Calculated properties

According to LDA, wurtzite Ga₀.₇₅Sc₀.₂₅N containing 12.5 at.% indium relative to total cations (stress-free, one quasi-random Ga30Sc12In6N48 cell, uniform polarization reversal through the layered hexagonal structure) (remark: the same calculation in r2SCAN+rVV10 missed its lab check; real films switch at far lower fields) has an intrinsic E_c from the steepest slope of the path (forward) of 21.7 MV/cm and a backward intrinsic coercive field (maximum-slope estimate from the switching path) of 21.9 MV/cm.